First-principles data

r2SCAN+rVV10//rev-vdW-DF2 gives Al(N(CH₃)₂)2* → Al(N(CH₃)₂)* + N(CH₃)₂* on the Al/Ni-terminated NiAl(110) surface (remark: this method puts whole depositions too far uphill) a reaction energy (each species adsorbed separately) of 0.84 eV.

r2SCAN+rVV10 gives the reaction SiMe2(NMe2)2 → SiMe2(NMe2)* + NMe2* (SiMe2(NMe2)2 = bis(dimethylamino)dimethylsilane) on clean (111) surface of copper (A = 0.88 nm² per cell) (remark: not checked against measurements) a reaction energy (from the separated reactants to the adsorbed products) of -0.55 eV.

r2SCAN+rVV10 gives the reaction AsH3(g) → AsH2* + H* (dissociative adsorption) at the two atoms of one dimer (bare Ge and bare Ge) on adsorbate-free Si(001)-(2×1) (A = 2.36 nm² per surface cell) (remark: not checked against measurements) a reaction energy (from the separated reactants to the product) of -1.85 eV.

HSE06-D3(BJ)//r2SCAN+rVV10 gives the reaction Mo(cht)(CO)2* + H2 → Mo(cht)(CO)2(H2) (which leaves the surface) on a-Si₃N₄ surface terminated by NH₂ (4.3 nm⁻²) and NH (4.3 nm⁻²), with Mo(cht)(CO)₂ chemisorbed through loss of CO from Mo(cht)(CO)₃ (A = 1.16 nm² per cell) (remark: not checked against measurements; its edge-sharing tetrahedra may be unusually reactive; one patch of a glass that a learned potential made; the slab has a lower form) a reaction energy (from the separated reactants to the adsorbed products) of 0.49 eV, a reaction energy (from the separated reactants to the separated products) of 1.24 eV and a desorption energy of the gaseous product of 0.75 eV.

rev-vdW-DF2//r2SCAN+rVV10 gives the ligand transfer F* + Hacac → acac* + HF, which hands acac to a top La atom (originally bonded to 9 F) on LaF3(0001) (1.33 nm² cell) (remark: not checked against measurements; other bonds change too) a reaction energy (from the separated reactants to the adsorbed products, before desorption) of -0.36 eV.

RPBE//rev-vdW-DF2 predicts that the reaction Ni(CH2CHCH2)(Cp)* + O* → Ni(cyclo[CCHCHCHCH])(CH2CHCH2)* + OH* on Ni(111) (remark: this method puts whole depositions too far uphill) has a reaction energy (each species adsorbed separately) of -1.00 eV.

optB88-vdW//rev-vdW-DF2 predicts that Si(CH₃)₃(OC(CH₃)(CHC(CH₃)(O)))* → acac* + Si(CH₃)₃* on Ru(0001) (acac: acetylacetonate) (remark: not checked against measurements) has a reaction energy (each species adsorbed separately) of 0.10 eV.

HSE06-D3(BJ)//r2SCAN+rVV10 gives the reaction O-H* + O-Hf(NMe2)3* → (O)2Hf(NMe2)2* + HNMe2 (later ligand exchange; following O-H* + Hf(NMe2)4 → O-Hf(NMe2)3* + HNMe2; the grafted Hf is bonded to two O and one OH of the surface) on hydroxylated monoclinic ZrO₂(001) surface with a bridging OH density of 7.5 nm⁻² (A = 1.07 nm² per surface cell) (remark: not checked against measurements) a reaction energy (to the separated products, at the best site found) of 0.50 eV.